First-principles data

amorphous InGaZnO4 cooled from the melt at 3 K/ps, O atom (bonded to 3 In and 1 Zn at 2.07 to 2.25 Å), defect-free, quenched sample 3; r2SCAN (remark: such values missed their lab check; a learned potential made the glass); ¹⁷O quadrupolar coupling constant C_Q: -1.74 MHz; electric field gradient asymmetry parameter: 0.41